DFT results

Q: What does HSE give for Ti on Al's site in wurtzite AlN (P63mc) (charge -1, spin 1, about C3v symmetry, nucleus: N with 4 Al at 1.89 Å, 4.26 Å from the atom with the most spin, mean of 6 alike)?
A: The ¹⁴N isotropic hyperfine coupling constant is 0.41 MHz, the ¹⁴N dipolar HFCC A_dip (A∥ = A_iso + 2A_dip) is 0.07 MHz, the ¹⁴N quadrupole coupling constant e²qQ/h is -0.18 MHz, the quadrupolar asymmetry parameter η_Q is 0.27 and the integrated spin magnetization in the atom's Voronoi volume is 0.001 electrons.